Task: estimate the SevenNet-l3i5 (machine-learned potential) result for Sc4CoCu3 (P4/mmm) (remark: without LO-TO splitting).
Answer: highest phonon wavenumber at q = 0 (without LO–TO splitting) 267 cm^-1

Task: estimate the r²SCAN result for a neutral B interstitial in Mn3AuN (Pm-3m) (35-atom cell) (remark: not the ground state).
Answer: electronic DOS in a window of about ±0.4 eV centered on the Fermi energy 0.280 states/eV per atom, spin polarization near EF -25.35 %, M_tot per cell 74.75 μ_B and maximum spin magnetic moment on a single atom 3.495 μ_B

Task: estimate the vdW-DF-C09 result for CdIrAlSn (Cmc21).
Answer: electronic DOS in a window of about ±0.4 eV centered on the Fermi energy 0.332 states/eV per atom

Task: estimate the SevenNet-l3i5+D3(BJ) (machine-learned potential) result for CsLiTeBr6 (P312).
Answer: volume 38.3 Å^3/atom

Task: estimate the r²SCAN result for a Li-on-Si substitution in SiO2 (I-42d) (12.5% Li doping).
Answer: a-axis lattice constant 4.937 Å, length of lattice vector c 7.781 Å, average of the 4 shortest interatomic distances from the doping site 1.866 Å and ΔV_atom/V_atom 5.981 %

Task: estimate the r²SCAN result for a Tl-on-Sn substitution in LiScPdSn (F-43m) (1 out of 8).
Answer: a-axis lattice constant 6.503 Å, average of the 8 shortest interatomic distances from the doping site 2.834 Å and ΔV_atom/V_atom 0.427 %

Task: estimate the HSE06 result for a Cd-on-In substitution (site 1 of 2) in ThIn2PbTe4 (P2/m) (1 out of 8) (remark: doubtful: it includes the strain energy of another functional's geometry).
Answer: substitution energy E_sub 0.82 eV

Task: estimate the BEEF-vdW result for a Ti-on-Nb substitution in Hf2NbC3 (P-3m1) (1 out of 4).
Answer: electronic DOS in a window of about ±0.4 eV centered on the Fermi energy 0.240 states/eV per atom

Task: estimate the r²SCAN result for a neutral Cd vacancy (site 2 of 2) in ordered Mg0.25Cd0.75Te (I-42m) (supercell of 32 atoms).
Answer: average outward relaxation of the first-neighbor shell around the defect -0.162 Å and displacement d_max of the most displaced host atom 0.164 Å

Task: estimate the HSE06 result for the (11-20) surface of B4P2AsSb (R3m) (8.4 Å thick film).
Answer: theoretical bandgap 0.90 eV

Task: estimate the r²SCAN result for a Ru-on-Rh substitution in RhIn2 (P4/mmm) (1 out of 8).
Answer: substitution energy E_sub 0.69 eV

Task: estimate the HSE06 result for the (100) surface of Ru2Co3 (C2/m) (3.6 Å thick film).
Answer: E_vac − EF 4.34 eV

Q: What does MACE-MPA-0 (machine-learned potential) give for Sc5Pd4Al (P4/mmm)?
A: The polycrystalline shear modulus in the Voigt-Reuss-Hill approximation is 35.19 GPa, the polycrystalline Young's modulus (Hill) is 93.41 GPa, the second-order elastic constant C11 is 130.4 GPa, the second-order elastic constant C12 is 77.43 GPa, the second-order elastic constant C13 is 74.21 GPa and the second-order elastic constant C33 is 104.5 GPa.

Task: estimate the SevenNet-0 (machine-learned potential) result for Zr4GaSi (P4/mcc).
Answer: second-order elastic constant C44 36.74 GPa, νH 0.369, longitudinal sound velocity vl (polycrystalline) 4.870 km s⁻¹, transverse elastic wave velocity in the polycrystal 2.220 km s⁻¹ and Debye temperature ΘD from the average sound velocity 273.9 K

In the lab, undoped CuGaTe2 (chalcopyrite, I-42d) shows a band gap of 1.24 eV.
Q: What does HSE12 give for an Al-on-Ga substitution in chalcopyrite CuGaTe2 (I-42d) (1 out of 10)?
A: The theoretical widest band gap in the vicinity of the Fermi level is 1.822 eV and the theoretical HOMO-LUMO energy gap ΔEHL is 1.822 eV.

Task: estimate the r²SCAN result for Na3Ag2AuC6 (C2/m).
Answer: transverse elastic wave velocity in the polycrystal 2.262 km s⁻¹ and Debye temperature ΘD from the average sound velocity 285.6 K

Q: What does r²SCAN give for InTaO3 (C2/m) (remark: without LO-TO splitting)?
A: The highest phonon wavenumber at q = 0 (without LO–TO splitting) is 924 cm^-1.

Q: What does LDA give for the (100) surface of Fe5Ir (Cmmm) (6.1 Å film)?
A: The electronic DOS in a window of about ±0.2 eV centered on the Fermi energy is 1.236 states/eV per atom, the spin polarization near EF is -2.20 % and the maximum spin magnetic moment on a single atom is 2.565 μ_B.

Q: What does SevenNet-l3i5 (machine-learned potential) give for TiPdGe (P-6m2)?
A: The second-order elastic constant C11 is 150.4 GPa, the second-order elastic constant C12 is 209.0 GPa, the second-order elastic constant C13 is 96.78 GPa, the second-order elastic constant C33 is 143.5 GPa and the second-order elastic constant C44 is 42.11 GPa.

Q: What does HSE06 give for the (311) surface of face-centered cubic Ir (10.4 Å thick film) (remark: doubtful: it includes the strain energy of another functional's geometry)?
A: The specific surface energy is 3.28 J/m^2.

Q: What does r²SCAN give for a thin (100)-oriented layer of K2NaScF6 (thickness ≈ 12 Å, H substituted for the outermost F)?
A: The E_vac − E_CBM is 1.63 eV.

Q: What does r²SCAN give for In2GaAlSe6 (C2/c)?
A: The harmonic average of the effective mass of holes over crystal directions is 1.367 m₀.

Task: estimate the r²SCAN result for CuAlTe2 (I-42d).
Answer: polycrystalline shear modulus in the Voigt-Reuss-Hill approximation 27.39 GPa, polycrystalline Young's modulus (Hill) 70.59 GPa, second-order elastic constant C11 79.82 GPa, second-order elastic constant C12 43.43 GPa, second-order elastic constant C13 44.12 GPa and second-order elastic constant C33 78.15 GPa

Task: estimate the PET-OMat-S (machine-learned potential) result for a neutral N interstitial in Mg3HfTi2N6 (C2/m) (relative to the pure elements, supercell of 48 atoms).
Answer: defect formation energy 3.42 eV

Task: estimate the r2SCAN+D3(BJ)-ATM result for a neutral Sc vacancy (site 2 of 3) in YSc3Al4N8 (Cm) (relative to the pure elements, supercell of 64 atoms).
Answer: defect formation energy 9.13 eV

Q: What does HSEsol give for the (001) surface of Y2InN (Cmcm) (9.6 Å thick film)?
A: The E_vac − EF is 3.03 eV.

Q: What does r2SCAN+SOC give for a neutral Nb vacancy (site 5 of 5) in Nb12PtSn3 (Pmmm) (32-atom cell)?
A: The electronic DOS in a window of about ±0.4 eV centered on the Fermi energy is 0.928 states/eV per atom.

Task: estimate the PBEsol result for the (10-10) surface of FeCo2 (P-3m1) (10.2 Å thick film).
Answer: avg. NN distance rNN 2.329 Å, film thickness (nucleus to nucleus) 8.931 Å and shortest interatomic distance d_min 2.230 Å

Q: What does r²SCAN give for a W-on-Sn substitution in Ta3Sn (Pm-3n) (1 out of 8)?
A: The electronic DOS in a window of about ±0.4 eV centered on the Fermi energy is 0.868 states/eV per atom.

Q: What does optB88-vdW give for Y2Pt6P (C2/m) (remark: doubtful: it includes the strain energy of another functional's geometry)?
A: The ΔEf is -0.99 eV atom⁻¹.

Task: estimate the r2SCAN-L result for Ti16Nb4C15N (Cm).
Answer: electronic DOS in a window of about ±0.4 eV centered on the Fermi energy 0.386 states/eV per atom

Q: What does N12 give for the (110) surface of CsPdBr3 (C2/c) (19.0 Å thick film)?
A: The theoretical bandgap is 0.93 eV.